Simulation summary

| Crystal | Symmetry | System | Method | CBM depth below vacuum [eV] |
|---|---|---|---|---|
| PtSn$_2$S$_6$ | No. 12 | two-dimensional (2D) nanosheet, N = 2 layers | rev-vdW-DF2 | 5.0 |
| InLiSi$_2$O$_6$ pyroxene | - | (001) facet, 5.1 Å slab | vdW-DF | 4.8 |